First-principles data

Pt2GeSi (space group Pmc21), +2% biaxial strain in the (001) plane, other dimensions held
functional: PW91
electronic DOS in a window of about ±0.2 eV centered on the Fermi energy: 0.256 states/eV per atom